Simulation summary

Ag₅Se₆Sn [C2/m] by r2SCAN => mean Bader effective charge Q_B of Ag 0.42 e, mean Bader effective charge Q_B of Sn 1.31 e, mean Bader effective charge Q_B of Se -0.57 e
Al₉Mg₂Ni₃ [C2/c] by r2SCAN => mean Bader effective charge Q_B of Mg 1.60 e, mean Bader effective charge Q_B of Ni -3.69 e, mean Bader effective charge Q_B of Al 0.87 e
Al₂MgZn₆ [Immm] by r2SCAN => mean Bader effective charge Q_B of Mg 1.58 e, mean Bader effective charge Q_B of Zn -0.57 e, mean Bader effective charge Q_B of Al 0.93 e
Ga₂Ir₄MgSc [P4/mmm] by r2SCAN => mean Bader effective charge Q_B of Sc 1.61 e, mean Bader effective charge Q_B of Mg 1.63 e, mean Bader effective charge Q_B of Ir -1.17 e, mean Bader effective charge Q_B of Ga 0.73 e
barium manganese trioxide [P6₃cm] by r2SCAN+U => mean Bader effective charge Q_B of Ba 1.65 e, mean Bader effective charge Q_B of Mn 1.91 e, mean Bader effective charge Q_B of O -1.18 e
F₆K₂LiV [Fm3̄m] by r2SCAN+U => mean Bader effective charge Q_B of K 0.89 e, mean Bader effective charge Q_B of Li 0.93 e, mean Bader effective charge Q_B of V 2.10 e, mean Bader effective charge Q_B of F -0.80 e
NaO₃Os [R3] by r2SCAN => mean Bader effective charge Q_B of Na 0.90 e, mean Bader effective charge Q_B of Os 1.91 e, mean Bader effective charge Q_B of O -0.94 e
Sr2LaSnSe5 [Cmc21] by r2SCAN+rVV10 => mean Bader effective charge Q_B of Sr 1.54 e, mean Bader effective charge Q_B of La 1.82 e, mean Bader effective charge Q_B of Sn 1.02 e, mean Bader effective charge Q_B of Se -1.18 e